The band of the O-H stretch of hydrogen-bonded OH bonded to two Al (the 3rd highest in wavenumber of 3 such; one mode per cell) at the reacting site after the step O-H* + MoF6 → O-MoF5* + HF on hydroxylated (0001) surface of α-Al₂O₃ at a bridging OH coverage of 15.3 nm⁻² (lateral cell size 1.4 nm²) was studied in PBEsol (remark: not checked against measurements; the product may have lower forms), where its infrared intensity (per cell, field normal to the surface) equals 5.6 km/mol.
The band of the Si-Si stretch of SiH3 bonded to Si (mixed with the Ge-Si stretch of SiH2 bonded to Ge and Si; one mode per cell) at the reacting site after the step Si2H6(g) → Si2H5* + H* (at two bonded surface atoms (bare Ge and bare Ge)) on (110)-oriented silicon with hydrogen surface termination outside the reaction site (lateral cell size 1.3 nm²) was studied in rev-vdW-DF2 (remark: not checked against measurements; the product may have lower forms), where its infrared intensity (per cell, field normal to the surface) equals 0.9 km/mol.
The band of the bend of OH bonded to two Hf (mixed with the skeletal bend at OH bonded to two Hf; symmetric Hf-O stretch of OH bonded to two Hf; the 5th highest in wavenumber of 5 such; 2 modes per cell) at the reacting site after the step O-H* + HfCl4 → O-HfCl3* + HCl on hydroxylated monoclinic HfO₂(1̄11) with terminal and bridging OH densities of 2.3 and 2.3 nm⁻² respectively (lateral cell size 1.3 nm²) was studied in PBEsol (remark: not checked against measurements; the product may have lower forms; less sure, as it couples to atoms that were held; rough, from few k-points), where its infrared intensity (per cell, summed over both in-plane directions) equals 230 km/mol.
The band of the antisymmetric N-H stretch of weakly hydrogen-bonded NH2 bonded to Si (one mode per cell) at the reacting site after the step N-H* + SiH3(NiPr2) → N-SiH3* + HNiPr2 on β-Si₃N₄(0001) functionalized with NH₂ at 6.0/nm² and NH at 6.0/nm² (lateral cell size 1.5 nm²) was studied in rev-vdW-DF2 (remark: not checked against measurements; the product may have lower forms), where its infrared intensity (per cell, field normal to the surface) equals 2.8 km/mol.